formula & case & functional & remark & C_Q(⁶⁷Zn) [MHz] \\
\hline
InGaZnO4 (amorphous, low density, 5.24 g/cm³) & Zn atom (bonded to 4 O; 3.84 Å from the defect) at an O vacancy (charge +2; the missing O was bonded to 2 In and 1 Ga; nearest metals In at 2.4 Å, Ga at 2.5 Å, In at 2.6 Å, Ga at 3.2 Å and In at 3.4 Å) & HSE06 on r²SCAN geometries & such values missed their lab check; a learned potential made the glass & 24.6 \\